Simulation summary

We ran PBE0-D3(BJ) on gaseous GeCl4(NMe3) and found that its shortest Ge-Cl bond in the coordination sphere of the central atom is 2.159 Å, its longest Ge–Cl coordination distance at the Ge center is 2.191 Å, its Ge-N bond distance, center to ligand is 2.370 Å, its central Ge atomic charge from intrinsic atomic orbitals is 0.99 e and its Bader partial charge on the Ge centre is 1.98 e.

We ran ωB97X-D3(BJ) on gaseous GeCl3(NEtMe) (name: trichloro(ethylmethylamino)germane) and found that its length of the shortest bond between central Ge and ligand Cl is 2.122 Å, its longest Ge(center)–Cl(ligand) distance is 2.138 Å, its d(Ge–N) is 1.795 Å, its smallest Cl–Ge–Cl bond angle is 106 degrees, its max. bond angle Cl-Ge-Cl is 109 degrees and its smallest ∠(Cl–Ge–N) is 110 degrees.

When gaseous GeCl4(NH3) (name: amminetetrachlorogermanium) is calculated with ωB97X-D3(BJ), the length of the shortest bond between central Ge and ligand Cl is 2.154 Å, the longest Ge(center)–Cl(ligand) distance is 2.169 Å, the d(Ge–N) is 2.218 Å, the smallest Cl–Ge–Cl bond angle is 97 degrees, the max. bond angle Cl-Ge-Cl is 118 degrees and the smallest ∠(Cl–Ge–N) is 83 degrees.

We ran ωB97X-D3(BJ) on gaseous GeCl3(dmae)⁺ (doublet, rearranged, cation of: trichloro(2-dimethylaminoethoxy)germane) and found that its closest Ge-Cl distance is 2.083 Å, its d(Ge–O) is 1.770 Å and its d(Ge–N) is 4.094 Å.

When gaseous GeCl3(OSiMe3)⁻ (doublet, anion of: trichloro(trimethylsiloxy)germane) is calculated with ωB97X-D3(BJ), the length of the shortest bond between central Ge and ligand Cl is 2.233 Å, the longest Ge(center)–Cl(ligand) distance is 2.392 Å, the d(Ge–O) is 1.779 Å, the smallest Cl–Ge–Cl bond angle is 101 degrees, the max. bond angle Cl-Ge-Cl is 150 degrees and the smallest ∠(Cl–Ge–O) is 96 degrees.

When gaseous GeCl4(PMe3)⁻ (doublet, anion of: tetrachloro(trimethylphosphine)germanium) is calculated with ωB97X-D3(BJ), the length of the shortest bond between central Ge and ligand Cl is 2.243 Å, the longest Ge(center)–Cl(ligand) distance is 2.420 Å, the d(Ge–P) is 2.591 Å, the smallest Cl–Ge–Cl bond angle is 96 degrees, the max. bond angle Cl-Ge-Cl is 153 degrees and the smallest ∠(Cl–Ge–P) is 82 degrees.